Calculated properties

## monoclinic MnAlB [C2/m], (001) in-plane biaxial strain of +1.2%
HISS results
mean atomic volume: 10 A^3/atom

## Be2Si2PAs3 [C2]
PBEsol results
onset of the high-absorption region (α ≥ 10/μm): 2.684 eV
optical reflectivity at a wavelength of 589 nm: 35.72 %
refractive index at a wavelength of 589 nm: 3.970
imaginary part of the refractive index at 589 nm: 0.053
refractive index at a wavelength of 193 nm: 1.407
imaginary part of the refractive index at 193 nm: 2.844

## triclinic BaSi₇P₁₀ [P1], (001) in-plane biaxial strain of +1.6%
PET-OMat-S (machine-learned potential) results
mean atomic volume: 21 A^3/atom

## Cd2Zn3Se3Te2 [R3m]
TM results
theoretical lowest direct band-gap energy E_dir: 0.162 eV

## CsGeO6Cl [P312], -1.6% uniaxial strain along [11-20]
PBEsol results
strain-induced change in total energy: 1.820 meV atom⁻¹
uniaxial tensile stress (negative in compression): -2.270 GPa

## Ge3Sn4 [P-3m1]
MACE-MPA-0 (machine-learned potential) results
E_form: 0.2 eV/atom

## orthorhombic CrV₂CN₂ [Fmmm], (001) in-plane biaxial strain of -0.5%
HSE06 results
average DOS within approximately ±0.4 eV of the Fermi level: 0.204 states/eV per atom
spin polarization ratio near the Fermi energy: 11.68 %
largest local spin magnetic moment μ_spin: 2.047 μ_B

## orthorhombic Sr₄O₂TeSe [Amm2]
r²SCAN results
lattice constant a: 7.124 angstrom
unit cell dimension b: 4.215 angstrom
unit cell dimension c: 14.45 angstrom
mass density: 4.509 g/cm^3
average nearest-neighbour interatomic distance: 2.633 angstrom

## tetragonal Hf₄CO [I4₁md]
r²SCAN results
average DOS within approximately ±0.4 eV of the Fermi level: 0.377 states/eV per atom

## rhombohedral BaBi₂ZrO₆ [R3]
HSE06 results
mean atomic volume: 17 A^3/atom

## Mg3CrO6 [R3]
r²SCAN results
remark: doubtful
CBM effective mass: 3.00 m0

## tetragonal Ti₄MoGa [P4/mcc]
r²SCAN results
mean atomic volume: 17 A^3/atom